1. Ga vacancy near the HfO2/GaAs(110) interface, in GaAs, 7.1 Å off interface 2, lower face (110) of GaAs against HfO2, bonded to 4 As: HSE06 (remark: one site in one model; the defect moves or rebonds away from this site) total spin moment in charge state 0 1 μB, minimum arsenic–arsenic separation across the vacancy in the 0 charge state 2.47 Å, max. Hirshfeld spin per atom (Ga, q = 0) 0.33 μB
2. N-on-O substitutional defect near the amorphous HfO2/amorphous InGa3Zn2O8 heterointerface, interface 1, depth 1.5 Å into a-InGa3Zn2O8, CN(Ga) = 2, CN(Hf) = 1: HSE06 (remark: one site in one model; its depth differs with its charge) total spin moment in charge state +4 1 μB, shortest interatomic distance from the N atom to a bonded neighbour, O, charge state +4 1.160 Å, Q(N) from IAO analysis, charge state +4 0.13 e, max. Hirshfeld spin per atom (N, q = +4) 0.61 μB
3. V_Ga near the interface of SiO2 on the polar faces of GaN, d = 3.3 Å from interface 1 into GaN, (0001) Ga-face of GaN abutting SiO2, NN: 4 N: HSE06 (remark: one site in one model) total spin moment in charge state 0 3 μB, minimum nitrogen–nitrogen separation across the vacancy in the 0 charge state 3.44 Å, max. Hirshfeld spin per atom (N, q = 0) 0.80 μB
4. near-interfacial Na_i defect in a SiO2/Si3N4 stack, 4.4 Å inside a-Si3N4 from interface 2, N coordination number 4 (q = +1) and 4 (q = -1): HSE06 (remark: one site in one model) total spin moment in charge state -1 0.00 μB, shortest interatomic distance from the Na atom to a bonded neighbour, N, charge state -1 2.276 Å, Q(Na) from IAO analysis, charge state -1 0.80 e
5. O vacancy with 2 added H atoms near the amorphous ZrO2/amorphous Al2O3 interface, at a depth of 0.1 Å in amorphous Al2O3 from interface 1: HSE06 (remark: one site in one model; the passivant doesn't stay bonded at the defect; the defect moves or rebonds away from this site; its depth differs with its charge) total spin moment in charge state +4 0.00 μB
6. Al vacancy near the SiO2/polar-Al0.25Ga0.75N interfaces, 0.6 Å into the Al0.25Ga0.75N from interface 1, the metal face, (0001), of Al0.25Ga0.75N against SiO2, at a site bonded to 3 N + 1 O: HSE06 (remark: one site in one model) total spin moment in charge state +2 1 μB, minimum nitrogen–nitrogen separation across the vacancy in the +2 charge state 1.16 Å, max. Hirshfeld spin per atom (N, q = +2) 0.47 μB
7. O vacancy with 2 added F atoms near the amorphous La2O3/amorphous HfO2 interface, at a depth of 0.5 Å in amorphous HfO2 from interface 1: HSE06 (remark: one site in one model; its depth differs with its charge) total spin moment in charge state +1 1 μB, max. Hirshfeld spin per atom (O, q = +1) 0.66 μB
8. Zn on Hf's site near the interface of amorphous HfO2 on amorphous In3GaZn2O8, 5.4 Å into the amorphous HfO2 from interface 1, at a site bonded to 6 O: HSE06 (remark: one site in one model) total spin moment in charge state -2 0.00 μB, shortest interatomic distance from the Zn atom to a bonded neighbour, O, charge state -2 1.897 Å, Q(Zn) from IAO analysis, charge state -2 1.52 e
9. (NO)_S defect in isolated 1L 1T-HfS2: HSE06 (remark: such sites, shapes and spins missed their lab check) net spin magnetic moment (q = 0) 1 μB, net spin magnetic moment (q = -1) 0.0 μB
10. an O vacancy near the interface of amorphous Al2O3 on monolayer WSe2, 4.3 Å into the amorphous Al2O3 from interface 2, at a site bonded to 3 Al: HSE06+D3(BJ) (remark: one site in one model; the defect moves or rebonds away from this site) total spin moment in charge state +2 0.00 μB, minimum aluminum–aluminum separation across the vacancy in the +2 charge state 3.31 Å
11. oxygen vacancy with incorporated chlorine near the interface between amorphous La2O3 and the amorphous SiO2 beneath it, at a depth of 1.8 Å in amorphous La2O3 from interface 1: HSE06 (remark: one site in one model) total spin moment in charge state +1 0.00 μB, shortest interatomic distance from the Cl atom to a bonded neighbour, La, charge state +1 2.905 Å, Q(Cl) from IAO analysis, charge state +1 -0.35 e
12. SiO2 layer on Si0.75Ge0.25(001) strained to match silicon in-plane, Si dangling bond (backed by two Si and one Ge, a model of the Pb1 centre) with B in place of the Si near the interface, depth in Si0.75Ge0.25 = 1.0 Å, relative to interface 1: HSE06 (remark: one site in one model) total spin moment in charge state 0 0.00 μB, shortest interatomic distance from the B atom to a bonded neighbour, Si, charge state 0 2.001 Å, Q(B) from IAO analysis, charge state 0 -0.52 e
13. interstitial O near the interface of Al2O3 on cation-terminated In0.5Ga0.5As(001), 0.7 Å into the In0.5Ga0.5As from interface 2, the lower cation-terminated (001) face of In0.5Ga0.5As against Al2O3, bonded to 1 Al + 1 Ga + 1 In at charge 0, bonded to 1 Al + 1 Ga at charge -2: HSE06 (remark: one site in one model; the defect moves or rebonds away from this site) total spin moment in charge state 0 0.00 μB, shortest interatomic distance from the O atom to a bonded neighbour, Al, charge state 0 1.815 Å, Q(O) from IAO analysis, charge state 0 -0.82 e
14. interstitial O near the interface of amorphous Al2O3 on amorphous InGa3Zn2O8, 4.4 Å into the amorphous InGa3Zn2O8 from interface 1, bonded to 1 In + 2 O at charge +2, bonded to 1 Ga + 1 In + 1 Zn at charge -2: HSE06 (remark: one site in one model; its depth differs with its charge) total spin moment in charge state +1 1 μB, distance from the O atom to its nearest bonded neighbour, O, charge state +1 1.299 Å, Q(O) from IAO analysis, charge state +1 -0.20 e, max. Hirshfeld spin per atom (O, q = +1) 0.53 μB
15. Si_C near the SiO2/4H-SiC heterointerface, model 3 with both polar faces, z = 0.5 Å on the 4H-SiC side of interface 2 (C-face (000-1) 4H-SiC against SiO2), bonded to 4 Si atoms: HSE06 (remark: one site in one model) total spin moment in charge state +2 0.00 μB, shortest interatomic distance from the Si atom to a bonded neighbour, O, charge state +2 1.982 Å, Q(Si) from IAO analysis, charge state +2 0.24 e
16. V_O with 2 N substituting for 2 adjacent O, near the amorphous HfO2/amorphous SiO2 interface, at a depth of 1.2 Å in amorphous HfO2 from interface 1: HSE06 (remark: one site in one model) total spin moment in charge state -1 1 μB, max. Hirshfeld spin per atom (Hf, q = -1) 0.31 μB
17. interstitial hydrogen close to the interface of SiO2 with the (001) face of silicon (model 2), 1.4 Å into the Si from interface 1, bonded to 2 Si at charge +1, bonded to 1 Si at charge -1: HSE06 (remark: one site in one model) total spin moment in charge state +1 0.00 μB, shortest interatomic distance from the H atom to a bonded neighbour, Si, charge state +1 1.630 Å, Q(H) from IAO analysis, charge state +1 -0.19 e
18. Ge vacancy with added H near the interface of pseudomorphic Si0.5Ge0.5 on Si(001), depth in Si0.5Ge0.5 = 3.5 Å, relative to interface 1: HSE06 (remark: one site in one model) total spin moment in charge state -2 1 μB, shortest interatomic distance from the H atom to a bonded neighbour, Si, charge state -2 1.486 Å, Q(H) from IAO analysis, charge state -2 -0.07 e, max. Hirshfeld spin per atom (Si, q = -2) 0.20 μB
19. interstitial H near the HfSiO4/Si(001) interface, amorphous HfSiO4 side, 0.2 Å from Si/HfSiO4 interface 1 at the upper Si(001) face, +1 charge state bonded to 1 Si, -1 state to 1 Si: HSE06 (remark: one site in one model; its depth differs with its charge) total spin moment in charge state -1 0.00 μB, shortest interatomic distance from the H atom to a bonded neighbour, Si, charge state -1 1.507 Å, Q(H) from IAO analysis, charge state -1 -0.18 e
20. Al vacancy near the Si3N4/polar-Al0.25Ga0.75N interfaces, Al0.25Ga0.75N side of interface 2, the N-face (000-1) of Al0.25Ga0.75N facing Si3N4, 3.9 Å in, 4 N neighbours: HSE06 (remark: one site in one model; the defect moves or rebonds away from this site) total spin moment in charge state -3 0.00 μB, minimum nitrogen–nitrogen separation across the vacancy in the -3 charge state 2.91 Å
21. O-vacancy defect with NH added, near the a-SiO2/a-InGaZnO4 heterointerface, at a depth of 0.3 Å in amorphous SiO2 from interface 1: HSE06 (remark: one site in one model; the passivant doesn't stay bonded at the defect) total spin moment in charge state +5 1 μB, max. Hirshfeld spin per atom (N, q = +5) 0.42 μB
22. interstitial F near the interface of amorphous Al2O3 on amorphous InGaZnO4, 6.3 Å into the amorphous InGaZnO4 from interface 2, bonded to 2 In at charge +1, bonded to 2 In + 1 Zn at charge -1: HSE06 (remark: one site in one model; the defect moves or rebonds away from this site; its depth differs with its charge) total spin moment in charge state -1 0.00 μB, shortest interatomic distance from the F atom to a bonded neighbour, In, charge state -1 2.149 Å, Q(F) from IAO analysis, charge state -1 -0.59 e
23. Ge vacancy near the SiO2 interface with fully relaxed (001)-oriented Si0.25Ge0.75, in the Si0.25Ge0.75, 3.3 Å away from interface 2, site bonded to 3 germanium and 1 silicon atoms: HSE06 (remark: one site in one model) total spin moment in charge state -2 0.00 μB, minimum germanium–germanium separation across the vacancy in the -2 charge state 2.74 Å
24. interstitial O near the interface of Al2SiO5 on GaN(0001), 4.6 Å into the amorphous Al2SiO5 from interface 2, the N face, (000-1), of GaN against Al2SiO5, bonded to 2 Al + 1 O at charge 0, bonded to 2 Al at charge -2: HSE06 (remark: one site in one model) total spin moment in charge state 0 0.00 μB, distance from the O atom to its nearest bonded neighbour, O, charge state 0 1.466 Å, Q(O) from IAO analysis, charge state 0 -0.46 e